Calculated properties

formula, symmetry, system, method, E_vac − E_F [eV]
Co4ScSb2 (100), P42/mnm, 3.6 Å film, BEEF-vdW, 4.44